[r²SCAN] Al2GaP2As (Imm2), (010) surface, 5.9 Å film: average nearest-neighbor distance = 2.361 Å, z_max − z_min of the slab's atomic positions = 4.488 Å, smallest interatomic separation = 2.322 Å